Compound & Symmetry & Method & Result \\
\hline
C30H34 & P-1 & r2SCAN+SOC & valence spin splitting 0.00 meV; valence spin splitting coefficient α 0.00 eV Å; conduction spin splitting 0.00 meV; conduction spin splitting coefficient α 0.00 eV Å \\
PtIr2N10H30Cl10 & C2/m & r2SCAN+rVV10 shifted to the HSE06 gap & refractive index at long wavelengths 1.86; electronic permittivity 3.46; refractive index at 589 nm 1.99; birefringence at long wavelengths 0.073; birefringence at 589 nm 0.287; onset of direct absorption at 1 per μm 2.16 eV \\